Simulation summary

Formula	Symmetry	System	Theory	Onset energy of strong light absorption (abs. coeff. 10/μm) [eV]	Optical reflectance for 589 nm light [%]	589 nm refractive index	Extinction coefficient k at 589 nm	193 nm refractive index	Extinction coefficient k at 193 nm
MgPb$_{3}$S$_{3}$Se	R3m, rhombohedral	+4.5% biaxial strain parallel to (0001)	TASK	2.983	28.17	3.262	0.038	1.093	1.779
Nb$_{2}$MoO$_{8}$	Cmm2, orthorhombic	-	GW (G₀W₀@PBE)	3.744	16.95	2.400	0.000	2.070	1.545